Simulation summary

formula; symmetry; case; method; remark; result
hexagonal Mg-Zr-Pd compound MgZrPd2; P6_3/mmc, No. 194; -; PBEsol; -; "electronic density of states near the Fermi level (within about 0.2 eV) 0.644 states/eV per atom; Voigt–Reuss–Hill shear modulus 41.05 GPa; Hill-averaged Young's modulus 111.6 GPa; C11 186.6 GPa; C12 98.63 GPa; C13 99.39 GPa"
tetragonal ZrHfSi2As2; P4mm, No. 99; on the lattice of HfZrGe2As2; OFR2; -; electronic density of states near the Fermi level (within about 0.2 eV) 0.359 states/eV per atom
orthorhombic SnGe (tin germanide); Amm2, No. 38; -1.5% uniaxial strain along [100], other dimensions held; LDA; -; "electronic density of states near the Fermi level (within about 0.2 eV) 0.372 states/eV per atom; uniaxial stress (tension positive) -2.025 GPa"
tetragonal HgCd3S3Se; P4/mmm, No. 123; -; r2SCAN; -; electronic density of states near the Fermi level (within about 0.2 eV) 0.119 states/eV per atom
rock-salt YSe; Fm-3m, No. 225; at 4.5 GPa; r2SCAN; -; "electronic density of states near the Fermi level (within about 0.2 eV) 0.462 states/eV per atom; mean Fermi velocity ⟨v_F⟩ 9.018 10⁵ m/s"
ZrPtGe4; P2/m; -; LDA; -; electronic density of states near the Fermi level (within about 0.2 eV) 0.531 states/eV per atom
tetragonal Ag-In compound AgIn; P4mm, No. 99; started as P4mm; PBEsol; doubtful; electronic density of states near the Fermi level (within about 0.2 eV) 0.380 states/eV per atom
hexagonal Pu-Rh-Ga compound PuRhGa; P-62m, No. 189; -; r2SCAN; not the ground state; "electronic density of states near the Fermi level (within about 0.2 eV) 1.173 states/eV per atom; spin polarization ratio near the Fermi energy 48.45 %; maximum local spin moment 5.072 Bohr magnetons"